Simulation summary

## TiP2S6 (111) (Fdd2)
r2SCAN+rVV10 results
surface energy: 0.25 J/m²

## CuInSn3S8 (R3m)
r2SCAN+rVV10 results
calculated least direct gap: 1.08 eV

## Fe5AlSi4 (P4/mmm), Mg_i
r2SCAN results
change of the cell's net moment with one Mg atom added: 0.00 μB

## Sr2Pt4As2P (I-4m2)
r2SCAN results
density: 10.54 g/cm³
energy above competing phases: 21 meV/atom
cohesive energy: 4.91 eV/atom
states at Fermi level: 0.63 per eV per atom

## ZnGa5O8 (111) (F-43m)
r2SCAN results
surface energy: 0.20 J/m²

## Ba8HfZr7O24 (Pm-3m)
r2SCAN0 results
net magnetic moment: 0.00 μB per atom

## Ba24SnNb15O64 (R3m)
r2SCAN results
remark: the magnetic order is undecided
largest atomic moment: 0.33 μB
magnetisation: 0.01 T
size of the spin polarisation at Fermi level: 91 %

## Sc2Ni12P7 (P-6), (11-20) surface, no spin
r2SCAN results
surface energy: 1.62 J/m²

## Pd5B2 (110) (C2/c)
r2SCAN results
surface energy: 1.70 J/m²

## Sc4TeS2 (023) (Cmcm)
r2SCAN results
surface energy: 0.87 J/m²

## SrAl2Si2 (P-3m1), (10-11) surface
RPBE results
adsorption energy of Cl by RPBE: -1.277 eV

## In2TiO5 (Pnma), La_Ti
the study of a defect (r2SCAN, against HSE06's band edges) results
defect's formation energy in mid-gap, under the growth that favours it: 4.78 eV

## KAg2AsO4 (I-42m)
r2SCAN results
density: 5.34 g/cm³
energy above competing phases: -12 meV/atom
cohesive energy: 3.73 eV/atom

## TlBC4N4 (101) (I41/a)
r2SCAN results
surface energy: 0.11 J/m²

## Cu4Au3Al (P4/mmm)
r2SCAN results
formation energy: -0.12 eV per atom

## Dy4Se3 (01-18) (R-3m)
r2SCAN results
remark: on (01−18), next to Dy
barrier to splitting adsorbed H2 in r2SCAN: 0.04 eV
energy of H2's fragments side by side in r2SCAN: -1.80 eV
transition-state energy for splitting H2 in r2SCAN: -0.13 eV